Computed values

| Compound | Symmetry | System | experimental value | Functional | Result |
|---|---|---|---|---|---|
| ordered Sc2S1.5Se1.5 | - | 2D sheet | - | HSE06 | calculated band gap 2.49 eV |
| Hf3SnO8 | Amm2 | - | - | MACE-MPA-0 (machine-learned potential) | volume per atom 11.4 A^3/atom |
| β-HgS | F-43m | - | HgS (cinnabar, P3121): longitudinal speed of sound 2.4 km/s, transverse speed of sound 1.27 km/s; HgS (phase not stated): Debye temperature 152 K (calorimetric, extrapolated to 0 K) | SevenNet-0+D3(BJ) (machine-learned potential) | vL (polycrystal) 2.907 km s⁻¹; polycrystalline shear wave velocity 0.991 km s⁻¹; Debye temperature ΘD from the average sound velocity 113.2 K |
| ZrCo3B2 | No. 191 | +2% uniaxial strain along [11-20], other dimensions held | - | PBEsol | mean density of states in a window of roughly ±0.2 eV centred on EF 0.557 states/eV per atom; strain energy 5.565 meV atom⁻¹; tension-positive uniaxial stress 8.693 GPa |